First-principles data

InAl4PSb4 in I-4, (100) surface, 9.6 Å film
functional: GGA-PBEsol
γ_surf: 0.88 J/m2

Sr4In2N in I4_1/amd, tetragonal, B_N, 1 out of 4
functional: r²SCAN
remark: doubtful: a missing or small moment may come from starting with too little spin, or none
substitution energy: 4.78 eV

SrCa3Pt in Pm-3m, Ag substituting for Pt, 12.5% Ag
functional: r2SCAN+SOC
density of states within about 0.4 eV of the Fermi energy: 0.695 states/eV per atom

Ag8Ge in I4/mmm
functional: GGA-PBEsol
density of states within about 0.2 eV of the Fermi energy: 0.246 states/eV per atom
arithmetic mean of the Voigt and Reuss shear moduli: 29.92 GPa
VRH-averaged elastic modulus E: 82.59 GPa
elastic stiffness c11: 164.5 GPa
elastic stiffness c12: 74.87 GPa
elastic stiffness c13: 104.1 GPa

mcbirneyite (Cu3V2O8), Ru_V, 1 out of 4
functional: optPBE-vdW
total magnetic moment per cell: 1.003 μ_B
maximum local spin moment: 0.514 μ_B

K2HOCl(100) slab in P2_1/m, monoclinic, 12.1 Å thick film
functional: PBEsol+D3(BJ)
remark: doubtful: it includes the strain energy of another functional's geometry
γ_surf: 0.35 J/m2

ordered Sn0.1875Ge0.6875Si0.125 in P3m1, trigonal, neutral V_Ge (site 6 of 11), simulation box of 48 atoms
functional: WC
remark: doubtful
total magnetic moment per cell: 0.227 μ_B
maximum local spin moment: 0.040 μ_B

Hf2NbSiC4 in Pmc2_1, orthorhombic, neutral V_Hf (site 1 of 2), pure-element reservoirs, 32-atom supercell
functional: mBEEF
remark: doubtful: it includes the strain energy of another functional's geometry
formation energy E_f: 4.87 eV

La2Ni2AsP in P-6m2
functional: GGA-PBEsol
density of states within about 0.2 eV of the Fermi energy: 0.467 states/eV per atom

Sc2O(11-20) slab in P-3m1, trigonal, 6.4 Å thick film
functional: r²SCAN
density of states within about 0.2 eV of the Fermi energy: 0.955 states/eV per atom

LiCeCu2P2(11-20) slab in P-3m1, trigonal, 4.0 Å thick film
functional: HSE
remark: doubtful
CBM depth below vacuum: 2.74 eV

CuAuAg7 in P312, trigonal
functional: DFT-LDA
remark: doubtful: it includes the strain energy of another functional's geometry
alloy formation enthalpy from the P-31m parent compounds Au2Ag7 and Cu2Ag7: -7.111 meV atom⁻¹

RaSr3S4 in Cmmm, orthorhombic
functional: GGA-PBEsol
static dielectric constant: 13.0

ordered Al0.1In0.3Ga0.6P in P1, triclinic
functional: r²SCAN
hole effective mass (harmonic mean over directions): 0.277 mₑ
alloy formation enthalpy from the Imm2 parent compounds In2Ga3P5 and Al2Ga3P5: 0.542 meV atom⁻¹

Sc3CoZn2 in P4/mmm, tetragonal
functional: GGA-PBEsol
net magnetization: 0.06 μ_B/atom

La2CoPdC in P4/mmm, tetragonal, neutral V_La, pure-element reservoirs, 30-atom supercell
functional: r²SCAN
formation energy E_f: 2.91 eV

Ti2WRu(110) slab in P4/mmm, tetragonal, 8.7 Å thick film
functional: MS0
work function Φ: 4.55 eV

Na6CdGe2(010) slab in C2/m, monoclinic, 7.8 Å thick film
functional: PET-OMat-S (machine-learned potential)
γ_surf: 0.39 J/m2

FeNbGe2 in P4/nmm
functional: GGA-PBEsol
minimum optical phonon frequency ω_min at the Γ point (imaginary modes negative): 109.7 cm-1

BaSr2Zn, (110)-oriented film, ~8 Å thick, indexed on the ordered crystal's axes, outermost Ba replaced by Ca
functional: optB88-vdW
remark: doubtful
density of states within about 0.2 eV of the Fermi energy: 0.976 states/eV per atom

NbW(111) slab in Fd-3m, cubic, 14.8 Å thick film
functional: GGA-PBEsol
density of states within about 0.2 eV of the Fermi energy: 0.793 states/eV per atom

BaCa2La3Ge3Sn3 in C2, monoclinic
functional: GGA-PBEsol
calculated band gap: 0.00 eV

LaAu2Ge2 in P4/nmm
functional: SG4
density of states within about 0.4 eV of the Fermi energy: 0.353 states/eV per atom

Ti3Ge2 in P4/mbm, tetragonal
functional: optB86b-vdW
density of states within about 0.2 eV of the Fermi energy: 0.906 states/eV per atom